First-principles data

According to rev-vdW-DF2, Al(CH3CH(CH2)CH3)Cp adsorbed on Al-terminated D023-ZrAl3(110) (remark: this method missed its lab check; some starts fell apart, so it may be short-lived) has an E_f [reference phases: Al(s), CH4(g), H2(g)] of 7.05 eV.